Simulation summary

Crystal & Space group & System & Functional & Result \\
\hline
TaS2 & - & 2D slab & PBEsol & average DOS within approximately ±0.2 eV of the Fermi level 0.735 states/eV per atom \\
PtNi6 & R-3m & no spin & PBE & mean atomic volume 11.8 Å³/atom \\
BaSc2HfO6 & P4/mmm & - & r2SCAN+rVV10 & calculated minimum direct band gap 2.009 eV \\
WMo3S4Se4 & Pm & -2% biaxial strain in the (001) plane & HSE06@PBE & calculated band gap 1.37 eV \\
BaAlPO3F2 & P-62c & - & PBEsol & density ρ 4.112 g/cm3; average nearest-neighbor distance 1.921 Å; lattice parameter a 5.306 Å; c-axis length 9.316 Å; average of the 3 shortest interatomic distances from the P site 1.746 Å \\
IrNiSi2 & P4mm & - & r2SCAN & average DOS within approximately ±0.2 eV of the Fermi level 0.367 states/eV per atom; mean Fermi speed 4.755 10⁵ m/s \\
LiBa2LaTi4O12 & I4/mmm & - & LDA & ΔHf -3.48 eV/atom \\
HfWC & P3m1 & - & PBEsol & lowest q = 0 optical phonon frequency ν_opt (minus sign if imaginary) 118.1 cm-1 \\
K2TlGaBr6 & Fm-3m & - & PBE & calculated band gap 1.48 eV \\
P2S5 & Fdd2 & - & PBEsol & mean atomic volume 24.5 Å³/atom \\
Ni2Ag3Cu2Ga & Pmmm & at 12 GPa & PBE & calculated band gap 0.00 eV \\
WMoTe4 & - & sheet, +1.5% uniaxial strain in its plane, at right angles to a shortest lattice vector & Stillinger-Weber (force field) & strain-induced change in total energy 2.095 meV/atom; in-plane uniaxial stress (+ tensile, − compressive) 1.211 N/m \\
Hf2GeSiO8 & Cmm2 & +5.4% shear strain between [001] and [100] & PBEsol & me* 0.57 mₑ \\
CdHfAs2O8 & I-4m2 & -1.6% biaxial strain in the (001) plane & PBEsol & strain perpendicular to the (001) plane 1.112 % \\
Hf2CS2 & I4/mmm & - & r2SCAN+D3(BJ) & mean atomic volume 20.3 Å³/atom \\
GeSiO4 & P321 & - & r2SCAN & me* 0.57 mₑ \\